First-principles data

With ωB97M-V//r²SCAN+rVV10, we obtain for the reaction Hf(NMe2)4 → HfC8H24N4* (in which the surface's N-Si bond parts; Hf(NMe2)4 = tetrakis(dimethylamido)hafnium) on amorphous Si3N4 with 4.3 NH2 and 4.3 NH per nm² (1.16 nm² cell) (remark: not checked against measurements; its edge-sharing tetrahedra may be unusually reactive; one patch of a glass that a learned potential made; other bonds change too; the slab has a lower form) a ΔE_r for forming the adsorbed products from the non-interacting reactants, with the surface annealed of -2.21 eV.
Calculations on the reaction O-H* + HfCp2Me2 → O-Hf(C5H5)2Me* + CH4 (HfCp2Me2 = bis(cyclopentadienyl)dimethylhafnium) at a full inhibitor layer of acetylacetone (enol) (bound by Hacac + OH* → C5H7O2* + H2O; 3.3 per nm²), less one molecule per cell, on OH-terminated amorphous HfO2 (6.7 OH nm⁻²) (1.19 nm² cell) with optB88-vdW//r²SCAN+rVV10 (remark: not checked against measurements; one patch of a glass that a learned potential made) yield an energy of the adsorbed products relative to the separated reactants of 0.25 eV.
Calculations on the reaction Si-O + HCl → Si-Cl + H-O of one molecule with one Si-O bond in organosilicate glass (SiCOH) with two methyl groups to three Si (modelled as Si27C18O45H54) (at one 1.62 Å bond picked as typical, with the attacked Si bonded to 4 O, and the leaving O to 2 Si at an angle of 139° to the bond) with rev-vdW-DF2 on r²SCAN+rVV10 geometries (remark: the same calculation in r2SCAN+rVV10 missed its lab check on reaction energies; the glass is a bond-switching model) yield an energy change on reaction, starting from the free gas and the gas-free glass (negative when favoured) of 0.39 eV.
Calculations on MoOCl4(a) → MoOCl3(a) + Cl(a) on the Mo(321) facet with rev-vdW-DF2 (remark: this method puts whole depositions too far uphill) yield an energy change of the surface reaction, each species adsorbed on its own of -1.63 eV.
With r²SCAN+rVV10//rev-vdW-DF2, we obtain for the reaction Ni(dmap)2* + H* → Ni(dmap)* + Hdmap* on Al/Ni-terminated NiAl(110) (Hdmap: 1-dimethylamino-2-propanol, dmap: 1-dimethylamino-2-propoxide) (remark: this method puts whole depositions too far uphill) an energy change of the surface reaction, each species adsorbed on its own of -0.05 eV.
Calculations on the reaction Al-N + HF → Al-F + H-N of one molecule with one Al-N bond in AlN (amorphous) (at one 2.04 Å bond picked for a low transition state, with the attacked Al bonded to 4 N, and the leaving N to 4 Al at angles of 87°, 114° and 116° to the bond) with rev-vdW-DF2 on r²SCAN+rVV10 geometries (remark: the same calculation in r2SCAN+rVV10 missed its lab check on reaction energies; a learned potential made the glass; the search is unsure in glasses with a metal; the molecule falls apart with no barrier) yield an energy change on reaction, starting from the free gas and the gas-free glass (negative when favoured) of -1.47 eV.
Calculations on the reaction Al(CH3)(Cp)* → Al(CH3)* + (Cp)* on Al-terminated γ-TiAl(110) with r²SCAN+rVV10//rev-vdW-DF2 (remark: this method puts whole depositions too far uphill; the slab's lower magnetic state isn't used) yield an energy change of the surface reaction, each species adsorbed on its own of -0.18 eV.
Calculations on the reaction O-[C6H11]* + MoCl5 → O-MoCl4* + [C6H11]Cl at a full inhibitor layer of 3-hexyne (bound by hexyne + H* → C6H11*; 2.7 per nm²), less one molecule per cell, on OH-terminated amorphous TiO2 (4.1 OH nm⁻²) (1.46 nm² cell) with optB88-vdW//r²SCAN+rVV10 (remark: not checked against measurements; one patch of a glass that a learned potential made) yield an energy of the adsorbed products relative to the separated reactants of -1.58 eV.
With optB88-vdW//rev-vdW-DF2, we obtain for H atom transfer from adsorbed CH3C(CH)OH to the Si-terminated CoSi2(111) surface, leaving CH3C(CH)O* (remark: not checked against measurements) an energy change of the surface reaction, each species adsorbed on its own of -0.80 eV.
With RPBE//rev-vdW-DF2, we obtain for the reaction RuCl2(CO)3* + AlH3* → RuCl(CO)3* + AlH3Cl* on the Al-terminated RuAl(100) surface (remark: this method puts whole depositions too far uphill) an energy change of the surface reaction, each species adsorbed on its own of -0.83 eV.
Calculations on the reaction Si-N + NH3 → Si-NH2 + H-N of one molecule with one Si-N bond in amorphous hydrogenated silicon carbonitride (a-SiCN:H) containing 39 at.% hydrogen (Si36N22C28H54 model) (at one 1.77 Å bond picked for a low transition state, with the attacked Si bonded to 2 N and 2 C, and the leaving N to 1 H and 2 Si at angles of 116° and 118° to the bond) with PBE0-D3(BJ) on r²SCAN+rVV10 geometries (remark: the same calculation in r2SCAN+rVV10 missed its lab check on reaction energies; the glass is a bond-switching model) yield an energy change on reaction, starting from the free gas and the gas-free glass (negative when favoured) of -0.34 eV.
With optB88-vdW//rev-vdW-DF2, we obtain for the reaction WOF3* → WF3* + O* on W(110) (remark: this method puts whole depositions too far uphill) an energy change of the surface reaction, each species adsorbed on its own of -0.42 eV.
With r²SCAN+rVV10, we obtain for the reaction [C4H7O2]* + Hf(NMe2)4 → NMe2* + [C4H7O2]Hf(NMe2)3 (Hf(NMe2)4 = tetrakis(dimethylamido)hafnium) at a full inhibitor layer of butanoic acid (bound by nPrCOOH + OH* → C4H7O2* + H2O; 3.4 per nm²) on OH-terminated amorphous SiO2 (4.1 OH nm⁻²) (1.45 nm² cell) (remark: not checked against measurements; one patch of a glass that a learned potential made; the slab has a lower form) an energy of the adsorbed products relative to the separated reactants of -1.78 eV.
Calculations on Ru(OH)(a) → RuO(a) + H(a) on the Ru(0001) facet with RPBE//rev-vdW-DF2 (remark: this method puts whole depositions too far uphill) yield an energy change of the surface reaction, each species adsorbed on its own of 0.13 eV.
With rev-vdW-DF2//r²SCAN+rVV10, we obtain for the reaction Hf(NMe2)4 → Hf(NMe2)3* + NMe2* (Hf(NMe2)4 = tetrakis(dimethylamido)hafnium) at a full inhibitor layer of (dimethylamino)trimethylsilane (bound by SiMe3(NMe2) → SiC4H12N* + CH3*; 0.9 per nm²) on bare amorphous Al2O3 (1.11 nm² cell) (remark: not checked against measurements; one patch of a glass that a learned potential made) an energy of the adsorbed products relative to the separated reactants of -0.28 eV.
Calculations on the reaction phenol → C6H5O* + H* (by C-H scission, on the surface's metal atoms) on clean (100) surface of TiN (1.16 nm² cell) with optB88-vdW//r²SCAN+rVV10 (remark: not checked against measurements) yield a ΔE_r for forming the adsorbed products from the non-interacting reactants, with the surface annealed of -0.28 eV.
Calculations on Rh(cyclo[CCHCHCHCH])(CO)2* dissociation to Rh(CO)2* + cyclo[CCHCHCHCH]* over the Al/Rh-terminated (110) facet of RhAl with r²SCAN+rVV10//rev-vdW-DF2 (remark: this method puts whole depositions too far uphill) yield an energy change of the surface reaction, each species adsorbed on its own of 0.27 eV.
Calculations on CH3CH* → CH3C* + H* on Si-terminated TiSi(210) (b < c < a) with optB88-vdW//rev-vdW-DF2 (remark: not checked against measurements) yield an energy change of the surface reaction, each species adsorbed on its own of 0.39 eV.
Calculations on the reaction Hf(NO3)4 → Hf(NO3)3* + NO3* on hydroxylated monoclinic ZrO2(-111), with 4.5 bridging OH per nm² (1.33 nm² cell) with ωB97M-V//r²SCAN+rVV10 (remark: not checked against measurements) yield a ΔE_r for forming the adsorbed products from the non-interacting reactants, with the surface annealed of -3.70 eV.
With optB88-vdW//rev-vdW-DF2, we obtain for the dissociation of adsorbed CH2OH into adsorbed HCHO and H on the Al/Sc-terminated Al3Sc(111) surface (remark: not checked against measurements) an energy change of the surface reaction, each species adsorbed on its own of -1.21 eV.
Calculations on the ligand transfer F* + Al(CH3)3 → CH3* + AlF(CH3)2, which hands CH3 to a top Sr atom (originally bonded to 7 F) on SrF2 surface with (111) orientation (1.29 nm² cell) with rev-vdW-DF2//r²SCAN+rVV10 (remark: not checked against measurements; the ligand ends on another atom) yield an energy change of reaction, separated reactants to products after desorption of 1.05 eV.
Calculations on the bond scission of adsorbed CHCC that gives CH* and C2* on the Si-terminated (10-12) surface of NbSi2 with rev-vdW-DF2 (remark: not checked against measurements; the surface itself rearranges) yield an energy change of the surface reaction, each species adsorbed on its own of 0.43 eV.
With RPBE//rev-vdW-DF2, we obtain for the elementary step *RhCl(PF3)2 + *BH2 → *Rh(PF3)2 + *BH2Cl on the Rh(211) surface (remark: this method puts whole depositions too far uphill; a bond is so stretched that an adsorbate may be little more than its pieces) an energy change of the surface reaction, each species adsorbed on its own of -0.05 eV.
With rev-vdW-DF2, we obtain for loss of one Br atom from adsorbed SiBrCH3 to the surface, forming SiCH3* and Br*, on Si-terminated TiSi2 (C54) (111) (remark: not checked against measurements) an energy change of the surface reaction, each species adsorbed on its own of 0.00 eV.
With RPBE//rev-vdW-DF2, we obtain for the reaction SiI3CH3* → SiI2CH3* + I* on Si-terminated ZrSi2(021) (axes c < a < b) (remark: not checked against measurements) an energy change of the surface reaction, each species adsorbed on its own of -1.61 eV.
With optB88-vdW//rev-vdW-DF2, we obtain for the surface reaction BCl* + H* → HCl* + B* on the Ir(111) surface (remark: not checked against measurements) an energy change of the surface reaction, each species adsorbed on its own of 1.82 eV.
Calculations on dissociation of adsorbed CH2CCHC into CHCCHC* and H* on Al-terminated θ-CuAl2(001) with r²SCAN+rVV10//rev-vdW-DF2 (remark: not checked against measurements; the surface itself rearranges) yield an energy change of the surface reaction, each species adsorbed on its own of 1.08 eV.
Calculations on the CH3CH(CH3)NC(CH3)NC(CH2)CH3* + O* → CH3CH(CH3)NC(CH3)NC(CH2)CH2* + OH* step on the (111) surface of Cu with RPBE//rev-vdW-DF2 (remark: not checked against measurements) yield an energy change of the surface reaction, each species adsorbed on its own of -0.03 eV.
With rev-vdW-DF2, we obtain for the reaction Mo(N(CH3)2)2* → Mo(CH3NCH2)(N(CH3)2)* + H* on Si-terminated tetragonal MoSi2(112) (remark: this method puts whole depositions too far uphill) an energy change of the surface reaction, each species adsorbed on its own of 0.10 eV.
With RPBE//r²SCAN+rVV10, we obtain for the reaction 2 P (top layer) → P2(g) + a dimer vacancy (desorption of a group V dimer) at the two atoms of one dimer (bare P and bare P) on clean Si(001)-2×1, strained by −3.0% in its plane, with its top layer of P (2.22 nm² cell) (remark: not checked against measurements; for the first to leave a perfect terrace) an energy change of reaction, final state = separated products of 5.34 eV.
Calculations on the splitting of surface-bound CH3CHC into surface-bound CH2CHC and one hydrogen adatom on the nickel/silicon-terminated (010) face of NiSi (b the shortest axis, c the longest) with optB88-vdW//rev-vdW-DF2 (remark: not checked against measurements) yield an energy change of the surface reaction, each species adsorbed on its own of -0.21 eV.
With RPBE//rev-vdW-DF2, we obtain for the surface reaction H2O* + Br* → HBr* + OH* on the Si-terminated Mo3Si(110) surface (remark: not checked against measurements) an energy change of the surface reaction, each species adsorbed on its own of 0.62 eV.